Ta2WSe6 (space group C2/m, no. 12) by r²SCAN+rVV10 => plasma energy 1.71 eV, √⟨v_F²⟩ 3.00 ×10⁵ m/s, electrical resistivity times electron MFP 54.8 ×10⁻¹⁶ Ω m², minimum plasma energy ħω_p 0.90 eV, maximum plasma energy ħω_p 2.48 eV, ρ × λ (best axis) 28.1 ×10⁻¹⁶ Ω m²
Y3IrAl3Sn2 (space group P-62m, no. 189) by r²SCAN => plasma energy 2.99 eV, √⟨v_F²⟩ 5.57 ×10⁵ m/s, electrical resistivity times electron MFP 31.5 ×10⁻¹⁶ Ω m², minimum plasma energy ħω_p 2.88 eV, maximum plasma energy ħω_p 3.18 eV, ρ × λ (best axis) 24.8 ×10⁻¹⁶ Ω m²
ScPd2 (space group Pnma, no. 62) by r²SCAN => plasma energy 3.76 eV, √⟨v_F²⟩ 4.64 ×10⁵ m/s, electrical resistivity times electron MFP 17.2 ×10⁻¹⁶ Ω m², minimum plasma energy ħω_p 3.69 eV, maximum plasma energy ħω_p 3.81 eV, ρ × λ (best axis) 16.7 ×10⁻¹⁶ Ω m²
La3Ag2Al9 (space group Immm, no. 71) by r²SCAN => plasma energy 2.96 eV, √⟨v_F²⟩ 4.06 ×10⁵ m/s, electrical resistivity times electron MFP 24.9 ×10⁻¹⁶ Ω m², minimum plasma energy ħω_p 2.61 eV, maximum plasma energy ħω_p 3.14 eV, ρ × λ (best axis) 22.3 ×10⁻¹⁶ Ω m²